Simulation summary

r2SCAN with HSE06's shift gives amorphous B64N36 at 2.437 g/cm³ (remark: a learned potential made the glass; this method failed a lab check: refractive index) an index of refraction at 633 nm of 2.522.
r2SCAN with HSE06's shift gives melt-quenched amorphous In-Zn-Ge-Si-O (cation ratio In:Zn:Ge:Si = 50:20:15:15) (remark: a learned potential made the glass) an index of refraction at 633 nm of 1.937.
r2SCAN with HSE06's shift gives melt-quenched amorphous Sn-Ga-Al-In-O (cation ratio Sn:Ga:Al:In = 68:14:9:9) (remark: a learned potential made the glass) an index of refraction at 633 nm of 2.027.
r2SCAN with HSE06's shift gives melt-quenched amorphous Zn-Sn-Ga-O (cation ratio Zn:Sn:Ga = 52:29:19) (remark: a learned potential made the glass) an index of refraction at 633 nm of 2.028.